First-principles data

According to transition-state theory on rev-vdW-DF2//r2SCAN+rVV10, the etch step (*Si)SiHCl2 + HCl(g) → *SiH + SiHCl3(g) (HCl breaking the last Si-Si back bond) on slab of Si(111) whose top-layer atoms are each capped with one H (simulation box with 1.15 nm² in-plane area) (remark: r2SCAN+rVV10 missed its lab check on barriers) has a decadic logarithm of the barrier-crossing frequency per vacant site in s⁻¹ from the gas at 1 Torr and 25 °C of -18.6, a decadic logarithm of the barrier-crossing frequency per vacant site in s⁻¹ from the gas at 1 Torr and 250 °C of -9.6, a decadic logarithm of the barrier-crossing frequency per vacant site in s⁻¹ from the gas at 1 Torr and 600 °C of -4.6, a log10 of the forward rate constant (s⁻¹) at 25 °C, starting from the adsorbed reactant of -12.8 and a log10 of the forward rate constant (s⁻¹) at 250 °C, starting from the adsorbed reactant of -2.5.